At the DFT-PBEsol level, rhombohedral BiAlO3 (space group R3c) (+1% (10-10) biaxial strain) shows a volume of 11.1 Å3/atom.
According to PET-MAD-S 1.6 (machine-learned potential), La3AsS3 (space group P21/m) has a volume of 29.0 Å3/atom.